Simulation summary

When Al1 Ga1 In2 S4 (C2, no. 5) is calculated with B1WC (remark: doubtful: it includes the strain energy of another functional's geometry), the InAlS2–InGaS2 mixing energy (P-1 endmembers as reference) is 1.175 meV atom⁻¹.